First-principles data

formula, symmetry, case, experiment, theory, remark, magnetic moment [μB/atom]
monoclinic CoPd4In3, P2/m, -0.8% biaxial strain in the (001) plane, -, HSE06, -, 0.00
orthorhombic Co5Cu7, Cmmm, -, -, HSE12s, -, 0.89
orthorhombic W5CoRu5Pt, Imm2, on the lattice of Nb5CoRu5Pt, -, r2SCAN, -, 0.18
rhombohedral cobalt(IV) oxide, R-3m, -, -, rev-vdW-DF2, -, 0.26
rutile vanadium(IV) oxide, P4_2/mnm, spins parallel, -, BEEF-vdW, -, 0.33
tetragonal RbMnTe2, I-4m2, -, -, HSE06, -, 1.00
tetragonal Ta2CrFe, P4_2/mmc, -, -, WC, -, 0.10
orthorhombic CoNi, Pmma, -, "Co0.5Ni0.5 (alloy, fcc, Fm-3m): saturation moment per atom 1.173 μB (298 K)", HSE12, -, 1.34
tetragonal LuTi2FeN, P4/mmm, at 3 GPa, -, PBEsol, -, 0.35
KNaPuCl6, Cm, +3% biaxial strain in the (001) plane, -, r2SCAN, -, 0.44
cubic TiAg, Pm-3m, on the lattice of TiRu, -, r2SCAN-L, doubtful, 0.53
Tl4MoS4, P-43m, -, -, r2SCAN, doubtful, 0.22
orthorhombic ScZr5Co6, Immm, spins ferromagnetic, -, mBEEF, -, 0.44
Pt7Ni, Fm-3m, "-3% uniaxial strain along [111], other dimensions held", -, mBEEF, "doubtful: the cells may be in different spin or electronic states, so their differences needn't come from the stated change", 0.25
hexagonal ReCo3, P6_3/mmc, on the lattice of ReIr3, -, WC, -, 0.54
rhombohedral Ca2OsBiO6, R-3, "-3% biaxial strain in the (0001) plane, other dimensions held", -, HSE06, -, 0.30
tetragonal ScCoC, P4_2/mmc, spins alternating (110) planes, -, PBEsol, doubtful, 0.00
cubic TiCo, Pm-3m, -3.6% uniaxial strain along [111], -, HSE06, doubtful, 0.46
orthorhombic V2Pd3Pt3, Pmmm, on the lattice of Nb2Pd3Pt3, -, PBEsol, -, 0.14
MnTaMoIr, F-43m, -, -, rVV10, -, 0.73
monoclinic Nb2CrMn3Ni6, C2/m, -, -, r2SCAN, -, 1.03
Hf2TiV2Se10, P-3m1, -, -, LDA, -, 0.11
orthorhombic Mn3Al2Ge, Cmmm, -, -, rVV10, -, 1.09
rhombohedral Co5In2Ni, R3m, -, -, N12, -, 0.97
FePt2Ni, P4/mmm, "+1.5% biaxial strain in the (001) plane, other dimensions held", -, LDA (VWN), -, 1.16
tetragonal CoNi4, I4/m, -, -, BEEF-vdW, -, 0.82
triclinic Cr3As2O8, P-1, on the lattice of Cu3As2O8, -, r2SCAN, -, 0.92
VTe2, P-3m1, -, -, v2-sregTM, -, 0.40
BaNiTe2O8, R-3, spins 120° spiral, -, HSE06, -, 0.00
cubic Mn3B7O13Br, F-43c, spins 120° order, -, LDA, -, 0.00
monoclinic vanadium tribromide, C2/m, -, -, r2SCAN+D3(BJ), -, 0.50
Co6PtPd, Cm, -, -, HSE06, -, 1.66